Rb3AuI2 (Immm) by r2SCAN+rVV10 => Vzz at the Au nucleus 1.13 ×10²¹ V/m², asymmetry parameter of the electric field gradient at Au 0.19, magnitude of the Au quadrupole coupling constant 15.0 MHz, frequency of the uppermost Au NQR line 7.55 MHz
Sc3Mg2Ir (Cmmm) by DFT (r2SCAN) => Vzz at the Ir nucleus 6.71 ×10²¹ V/m², asymmetry parameter of the electric field gradient at Ir 0.18, magnitude of the Ir quadrupole coupling constant 132 MHz, frequency of the uppermost Ir NQR line 66.6 MHz
Rb3AuH6 (I4/mmm) by DFT (r2SCAN) => Vzz at the Au nucleus 82.2 ×10²¹ V/m², asymmetry parameter of the electric field gradient at Au 0.00, magnitude of the Au quadrupole coupling constant 1087 MHz, frequency of the uppermost Au NQR line 543 MHz
NiPdPtAl (I-4m2) by DFT (r2SCAN) => Vzz at the Ni nucleus -3.86 ×10²¹ V/m², asymmetry parameter of the electric field gradient at Ni 0.02, magnitude of the Ni quadrupole coupling constant 15.1 MHz, frequency of the uppermost Ni NQR line 7.57 MHz, asymmetry parameter of the electric field gradient at Pd 0.37
Cs2IrF6 (cesium hexafluoroiridate(IV)) (P-3m1) by DFT (r2SCAN) => Vzz at the Ir nucleus 44.2 ×10²¹ V/m², asymmetry parameter of the electric field gradient at Ir 0.00
AgAuZn (P63/mmc) by DFT (r2SCAN) => Vzz at the Au nucleus 8.95 ×10²¹ V/m², asymmetry parameter of the electric field gradient at Au 0.00, magnitude of the Au quadrupole coupling constant 118 MHz, frequency of the uppermost Au NQR line 59.2 MHz
La3Sn2 (P4/mbm) by DFT (r2SCAN) => Vzz at the Sn nucleus 17.2 ×10²¹ V/m², asymmetry parameter of the electric field gradient at Sn 0.31
Ba4Pt2In3 (C2/m) by DFT (r2SCAN) => Vzz at the Pt nucleus 22.0 ×10²¹ V/m², asymmetry parameter of the electric field gradient at Pt 0.11